Simulation summary

Compound, Symmetry, System, Method, Remark, Result, experiment
Li2Al2Se3S, "Pm, No. 6", -, hybrid DFT (HSE06), -, theoretical band gap 2.0 eV, -
NbW(100) surface, "Cmme, No. 67", 9.7 Å thick layer, DFT (PBE), -, surface energy 3.2 J/m², -
WSnSe4, "P-6m2, No. 187", "Cr at the W position, substituted fraction x = 1/4", MACE-MPA-0 (machine-learned potential), doubtful: it includes the strain energy of another functional's geometry, substitution energy 0.7 eV, -
Si4Ge3C, P-43m, "N substituting for Ge, 1 in 12", DFT (LDA), -, density of states within about 0.4 eV of the Fermi level 0.146 states/eV per atom, -
KZnBi, "P4/nmm, No. 129", "neutral Bi-on-Zn antisite, pure-element reservoirs, 24-atom supercell", PET-OMAD-S (machine-learned potential), -, formation energy 0.6 eV, -
Nb2V2CN3(100) surface, "Imm2, No. 44", 5.7 Å thick layer, DFT (PBEsol), -, density of states within about 0.2 eV of the Fermi level 0.722 states/eV per atom, -
Ga2NP, P3m1, "(11-20) surface, 5.3 Å film", DFT (PBE), -, electron affinity 4.4 eV, -
In6Al2P6SbAs, "Cm, No. 8", -, PET-MAD-S 1.6 (machine-learned potential), -, bulk modulus 63 GPa, -
Ca4In4SbAs3, "R3m, No. 160", "Si at the Sb position, substituted fraction x = 1/4", DFT (r2SCAN), doubtful, substitution energy 1.4 eV, -
Co6Pd, "C2/m, No. 12", -, MACE-MPA-0 (machine-learned potential), -, formation energy 0.1 eV per atom, -
HfSeTe, P3m1, -, DFT (LDA), -, density of states within about 0.2 eV of the Fermi level 0.246 states/eV per atom; mean Fermi velocity 4.259 10⁵ m/s, -
V2Mo8Ge3Si3, "C2, No. 5", "neutral vacant Mo site (13-fold site), 32-atom simulation cell", DFT (LDA), -, density of states within about 0.4 eV of the Fermi level 0.666 states/eV per atom, -
ordered HgTe0.25S0.75, "P-43m, No. 215", -, DFT (PBEsol), -, theoretical gap between filled and empty levels 0.000 eV, -
Na4MgTe2Cl2(100) surface, "I4/mmm, No. 139", 5.9 Å thick layer, HSEsol, -, electron affinity 2.5 eV, -
MgCu2O3, Pmmn, "(100) surface, 8.0 Å film", DFT (LDA), -, ionization potential 4.8 eV, -
As2Sb2Se3Te3, "Cm, No. 8", -, DFT (LDA), -, density of states within about 0.2 eV of the Fermi level 0.070 states/eV per atom, -
gallium arsenide(110) surface, -, 10.1 Å thick layer, DFT (r2SCAN), -, electron affinity 4.1 eV, "electron affinity = 4.07 eV (single crystal, (110) face, photoelectric threshold minus gap)"
InGaNAs, "I212121, No. 24", -, DFT (r2SCAN), -, lattice constant a 5.326 Å; lattice constant b 5.369 Å; lattice constant c 10.47 Å, -
Co2NiRuSi8, "Pmm2, No. 25", -, MACE-MPA-0 (machine-learned potential), doubtful: the cell and its end members may not have kept one structure, energy of mixing from CoNiSi4 and CoRuSi4 in the Pmmn structure -5.197 meV/atom, -
orthorhombic tin selenide, "Pnma, No. 62", "2D slab, number of layers: 3", optB88-vdW, doubtful, hole mass (harmonic mean over directions) 0.325 m_e, -
LaB6, Pm-3m, "neutral H interstitial, 28-atom cell, La-rich", rSCAN, doubtful: it includes the strain energy of another functional's geometry, formation energy 1.4 eV, -
InGaPSb(11-20) surface, "P3m1, No. 156", 4.2 Å thick layer, DFT (PBEsol), -, mean distance to the nearest neighbour 2.431 Å; distance between the film's outermost nuclei 3.215 Å; shortest distance between two atoms 2.296 Å, -
millerite (NiS), R3m, -, DFT (PBEsol), -, formation energy -0.5 eV per atom, "formation enthalpy = -82 kJ/mol (millerite, 298.15 K)"
WSiC2, "P3m1, No. 156", -, SevenNet-0 (machine-learned potential), -, elastic constant C44 37.17 GPa, -